First-principles data

CsTaTe₃ in P6₃/mmc, No. 194 | DFT-r2SCAN | DOS(E_F)/(mean DOS on the emptier side): 0.59 | emptier-side mean DOS ⟨N(E)⟩: 0.59 per eV per atom